First-principles data

r2SCAN+rVV10 run on SiO2(0001) (α-quartz, 9.7 geminal SiOH/nm²), etch step (*O)SiF3 + HCl(g) + H2O(g) → *OH + H2O(g) + SiClF3(g) (HCl breaking the last Si-O back bond, with H2O as the proton's relay; once the site has reacted with 1 HF), cell area 1.44 nm² (remark: this method missed its lab check on barriers; a proton is already shared or passed in the adsorbed state) finished: activation barrier (from the adsorbed state) = 1.31 eV
HSE06-D3(BJ)//r2SCAN+rVV10 run on Si(110) surface with H termination, reaction Si3H8(g) + H* → Si2H5* + SiH4(g) (exchange with a surface group; the molecule's Si atom gives one of its own H atoms to the leaving group, and takes the surface's) at a surface Si atom, 1.25 nm² supercell (remark: not checked against measurements) finished: activation barrier (from the adsorbed state) = 1.73 eV, transition-state energy (relative to the separated reactants) = 1.25 eV, reverse barrier (from the adsorbed products) = 1.84 eV, overall barrier (largest rise from any state to a later one, desorption included) = 1.73 eV